First-principles data

## orthorhombic ZnMgTe2 in Pmc21, No. 26, +2.4% biaxial strain in the (100) plane
DFT-PBEsol results
min. optical phonon freq. at Γ (imag. as negative): 38.00 cm⁻¹
⟨ε∞⟩: 7.098
long-wavelength index of refraction (isotropic average): 2.664

## LaNbO4 in F-43m
r²SCAN+D3(BJ)-ATM results
min. optical phonon freq. at Γ (imag. as negative): 33.57 cm⁻¹
⟨ε∞⟩: 2.254
long-wavelength index of refraction (isotropic average): 1.502
birefringence Δn (ne − no): 0.000
experiment: LaNbO4 (C2/c): refractive index 2.105 (at 589 nm, middle principal value)

## tetragonal PdRh2Sb in I4/mmm, No. 139
DFT-PBEsol results
min. optical phonon freq. at Γ (imag. as negative): 129.5 cm⁻¹

## 3R-niobium disulfide in R3m, No. 160, -0.5% biaxial strain in the (0001) plane
rVV10 results
min. optical phonon freq. at Γ (imag. as negative): 205.0 cm⁻¹